1. Zr2Zn3Al in Pmm2, (111) surface: PET-MAD, on structures that it relaxed and DFT didn't (remark: on the Zn side of (111), C next to Zr, H to Zn and Zr) barrier to splitting gaseous CH4 by a learned potential, which relaxed the structures 0.40 eV, barrier to splitting adsorbed CH4 by a learned potential, which relaxed the structures 0.84 eV, transition-state energy for splitting CH4 by a learned potential, which relaxed the structures 0.40 eV, energy of CH4's fragments side by side by a learned potential, which relaxed the structures -0.48 eV
2. Ti3Sn7O20 in Cmmm, (010) surface: PET-MAD, on structures that it relaxed and DFT didn't (remark: on (010), C next to Sn, H to O) barrier to splitting gaseous CH4 by a learned potential, which relaxed the structures 0.54 eV, barrier to splitting adsorbed CH4 by a learned potential, which relaxed the structures 0.86 eV, transition-state energy for splitting CH4 by a learned potential, which relaxed the structures 0.54 eV, energy of CH4's fragments side by side by a learned potential, which relaxed the structures -0.95 eV